Simulation summary

CCSD(T)//ωB97X-D3(BJ) run on the gas-phase ion-pair formation e⁻ + Hnacnac → CH3NC(CH3)CHCCH3⁺ (rearranged) + NHMe⁻ + e⁻, parent molecule: N,N'-dimethyl-2,4-pentanediimine (enamine) (remark: not checked against measurements) finished: thermochemical threshold energy at 0 K = 9.14 eV
ωB97M-V//ωB97X-D3(BJ) run on the gas-phase dissociative ionization e⁻ + TiCl4(thf) → TiCl4⁺ + THF + 2 e⁻, thf: tetrahydrofuran (remark: not checked against measurements) finished: thermochemical threshold energy at 0 K = 11.93 eV
ωB97M-V//ωB97X-D3(BJ) run on gas-phase ion-pair formation e⁻ + ReO(NMe2) → ReO⁻ + NMe2⁺ (rearranged) + e⁻ (remark: not checked against measurements) finished: thermochemical threshold energy at 0 K = 8.02 eV
PBE0-D3(BJ)//ωB97X-D3(BJ) run on the gas-phase dissociative electron attachment e⁻ + MgCp(vinyl) → Mg(vinyl)⁻ + Cp (remark: not checked against measurements) finished: thermochemical threshold energy at 0 K = 2.57 eV
r²SCAN-D4//ωB97X-D3(BJ) run on gas-phase dissociative electron attachment e⁻ + NiCl2(tmeda) → NiCl2⁻ + tmeda, tmeda: tetramethylethylenediamine (remark: not checked against measurements) finished: thermochemical threshold energy at 0 K = -0.32 eV
ωB97M-V//ωB97X-D3(BJ) run on reaction Mn(SiH3)(CO)4(g) + e⁻ → Mn(SiH3)(CO)3(g) + CO⁺(g) + 2e⁻ (remark: not checked against measurements; the double hybrid and the other functionals disagree; a ground state's spin is unsure) finished: thermochemical threshold energy at 0 K = 15.61 eV
r²SCAN-D4//ωB97X-D3(BJ) run on gas-phase dissociative electron attachment e⁻ + Pt(C2Me2)(CO)2 → Pt(C2Me2)(CO)⁻ + CO, C2Me2: 2-butyne (remark: not checked against measurements) finished: thermochemical threshold energy at 0 K = 0.71 eV
r²SCAN-D4//ωB97X-D3(BJ) run on gas-phase dissociative electron attachment e⁻ + Ti(tBu)(OMe)3 → Ti(OMe)3 + tBu⁻ (remark: not checked against measurements) finished: thermochemical threshold energy at 0 K = 2.26 eV
B2GP-PLYP-D3(BJ)//ωB97X-D3(BJ) run on the gas-phase dissociative ionization e⁻ + SnMe2(NMe2) → SnMe2 + NMe2⁺ (rearranged) + 2 e⁻ (remark: not checked against measurements) finished: thermochemical threshold energy at 0 K = 7.32 eV
PBE0-D3(BJ)//ωB97X-D3(BJ) run on gas-phase dissociative ionization e⁻ + Nb(iPr)F4 → NbF4 + iPr⁺ + 2 e⁻ (remark: not checked against measurements) finished: thermochemical threshold energy at 0 K = 9.39 eV
PBE0-D3(BJ)//ωB97X-D3(BJ) run on gas-phase dissociative electron attachment e⁻ + YEt2(NH2) → YEt2 + NH2⁻ (remark: not checked against measurements) finished: thermochemical threshold energy at 0 K = 3.58 eV
ωB97M-V//ωB97X-D3(BJ) run on the gas-phase dissociative ionization e⁻ + SiMe3(hfac) → SiMe3⁺ + hfac + 2 e⁻, hfac: hexafluoroacetylacetonato (remark: not checked against measurements) finished: thermochemical threshold energy at 0 K = 10.76 eV
CCSD(T)//ωB97X-D3(BJ) run on gas-phase ion-pair formation e⁻ + Hf(EtCp) → Hf⁺ + EtCp⁻ + e⁻ (remark: not checked against measurements; spin-contaminated; an atom's spin-orbit lowering may be too small) finished: thermochemical threshold energy at 0 K = 9.06 eV
PBE0-D3(BJ)//ωB97X-D3(BJ) run on gas-phase ion-pair formation e⁻ + Ru(NMe2) → Ru⁻ + NMe2⁺ (rearranged) + e⁻ (remark: not checked against measurements; an atom's spin-orbit lowering may be too small) finished: thermochemical threshold energy at 0 K = 7.30 eV
r²SCAN-D4//ωB97X-D3(BJ) run on gas-phase ion-pair formation e⁻ + Co(acac)(CO) → Co(CO)⁺ + acac⁻ + e⁻, acac: acetylacetonato (remark: not checked against measurements) finished: thermochemical threshold energy at 0 K = 9.17 eV
B2GP-PLYP-D3(BJ)//ωB97X-D3(BJ) run on the gas-phase dissociative electron attachment e⁻ + Mn(EtCp)(OH) → Mn(EtCp)⁻ + OH (remark: not checked against measurements) finished: thermochemical threshold energy at 0 K = 3.38 eV
r²SCAN-D4//ωB97X-D3(BJ) run on the gas-phase dissociative ionization e⁻ + SiCl3(hmds) → SiCl2(hmds)⁺ (rearranged) + Cl + 2 e⁻, hmds: bis(trimethylsilyl)amido (remark: not checked against measurements) finished: thermochemical threshold energy at 0 K = 10.10 eV
CCSD(T)//ωB97X-D3(BJ) run on e + Pd(CO)3 → CO + Pd(CO)2+ + 2e (dissociative ionization, gas phase) (remark: not checked against measurements; a large triples correction) finished: thermochemical threshold energy at 0 K = 9.13 eV
ωB97M-V//ωB97X-D3(BJ) run on gas-phase dissociative ionization e⁻ + TeMe(NiPr2) → Te(NiPr2) + CH3⁺ + 2 e⁻ (remark: not checked against measurements) finished: thermochemical threshold energy at 0 K = 11.79 eV
PBE0-D3(BJ)//ωB97X-D3(BJ) run on gas-phase ion-pair formation e⁻ + AlMe2(hmds) → AlMe2⁺ + hmds⁻ + e⁻, hmds: bis(trimethylsilyl)amido (remark: not checked against measurements) finished: thermochemical threshold energy at 0 K = 8.45 eV
CCSD(T)//ωB97X-D3(BJ) run on the gas-phase dissociative ionization e⁻ + Sn(OMe)4 → Sn(OMe)3 + OCH3⁺ (rearranged) + 2 e⁻ (remark: not checked against measurements) finished: thermochemical threshold energy at 0 K = 10.41 eV
r²SCAN-D4//ωB97X-D3(BJ) run on gas-phase dissociative ionization e⁻ + LaCl2(NEt2) → LaCl(NEt2)⁺ (rearranged) + Cl + 2 e⁻ (remark: not checked against measurements) finished: thermochemical threshold energy at 0 K = 10.31 eV
ωB97M-V//ωB97X-D3(BJ) run on gas-phase dissociative ionization e⁻ + Ti(NHtBu)(OMe)3 → Ti(OMe)3 + NHtBu⁺ (rearranged) + 2 e⁻ (remark: not checked against measurements) finished: thermochemical threshold energy at 0 K = 8.06 eV
ωB97M-V//ωB97X-D3(BJ) run on the gas-phase dissociative electron attachment e⁻ + PtMe3(NH2) → PtMe2(NH2)⁻ + CH3 (remark: not checked against measurements) finished: thermochemical threshold energy at 0 K = -0.08 eV